Calculated properties

* OH-terminated a-InGaZnO4 with 0.9 HCl/nm² adsorbed (rearranged structure), 1.16 nm² cell: r2SCAN+rVV10 (remark: a rebuilt layer, which a real surface needn't reach; one patch of a glass that a learned potential made) number of back bonds broken in the simulation cell 3
* O2 adsorbed on amorphous SiO2 with 4.1 F per nm², coverage 0.69 per nm², intact: RPBE-D3//r2SCAN+rVV10 (remark: not checked against measurements; one small patch, and a learned potential made the glass; the surface is metastable, as it has a lower form) adsorbate binding energy Eb (more negative = stronger binding) -0.12 eV